Computed values

compound & space group & method & formation energy [eV/atom] \\
\hline
VRuCoGa & P4mm & DFT-HSE06 & -0.47 \\
NiSeTe & P213 & DFT-r2SCAN & -0.20 \\
FeIr2Rh & I-4m2 & SevenNet-l3i5 (machine-learned potential) & -0.01 \\
Li7Sn & P-1 & DFT-r2SCAN & -0.22 \\